According to r2SCAN50, Al4P2AsSb in R3m, No. 160 (biaxially strained by -1.5% in the (0001) plane) has a calculated band gap of 2.62 eV.
According to PBEsol+DMFT, hexagonal VB2 (uniaxially strained by +3% along [0001]) has a largest lasting moment of a d shell in the paramagnet of 0.155 μB, a largest instantaneous moment of a d shell of 1.774 μB and a mass enhancement of the quasiparticles of 1.212.
At the GW (G0W0 from PBEsol) level, BiIn2SbS2 in Cm, No. 8 shows a calculated band gap of 1.30 eV.
According to r2SCAN+SOC, SnInNb in Cmcm, No. 63 has a density of states within about 0.2 eV of the Fermi level of 0.332 states/eV per atom.
According to HSE06+D3(BJ), beta-V2O5 in P2_1/m, No. 11 (biaxially strained by +1.2% in the (001) plane) has a lowest optical phonon at the zone centre (negative if imaginary) of 92.51 cm⁻¹.
According to rVV10, TlMoOCl4 in C2, No. 5 (biaxially strained by -1.5% in the (100) plane) has a volume of 23.6 Å³/atom.
At the vdW-DF3-opt2 level, WHfAg2O6 in R-3, No. 148 (same cell size and shape as Na2HfWO6) shows a calculated smallest direct gap of 1.649 eV.
At the AM05 level, PdCu7 in Fm-3m shows a density of states within about 0.2 eV of the Fermi level of 0.289 states/eV per atom.